| Compound | Space group | Case | Functional | Remark | Net spin moment of the cell [μB] | Largest spin moment on one atom [μB] |
|---|---|---|---|---|---|---|
| orthorhombic aluminum niobium oxide (AlNbO₄) | Pnc2 | Nb_Al[0] center, 48-atom cell | DFT-PBE | - | 2 | 0.894 |
| hexagonal ZnS | - | V_Zn[0] center, under -1% of biaxial strain in the (0001) plane, 36-atom cell | revPBE+D3(BJ) | doubtful | 0.486 | 0.062 |